Computed values

NaRh₂GaP (Cmcm, No. 63) | r²SCAN+rVV10 | theoretical density: 6.71 g/cm^3 | E_hull (compound itself excluded from the hull): 37 meV per atom | cohesive energy Ec: 4.55 eV atom⁻¹ | electronic DOS g(EF): 0.32 per eV per atom